Calculated properties

MgCu2Ga [P63/mmc] | DFT-r2SCAN | formation energy from the elements: -0.18 eV/atom
BaZnAsH [P3m1, trigonal] | DFT-r2SCAN | formation energy from the elements: -0.87 eV/atom
TaRhIrCu [F-43m, cubic] | DFT-r2SCAN | formation energy from the elements: -0.49 eV/atom
Na5GeAs3 [P21/c, monoclinic] | DFT-r2SCAN | formation energy from the elements: -0.52 eV/atom
In2Sn3Cl8 [C2/m, monoclinic] | r²SCAN+rVV10 | formation energy from the elements: -1.07 eV/atom
YZrCu3 [Cmcm, orthorhombic] | DFT-r2SCAN | formation energy from the elements: -0.18 eV/atom
ScIr6Ga5 [Cmmm, orthorhombic] | DFT-r2SCAN | formation energy from the elements: -0.59 eV/atom
SrCa3Pd [Pm-3m, cubic] | DFT-r2SCAN | formation energy from the elements: -0.31 eV/atom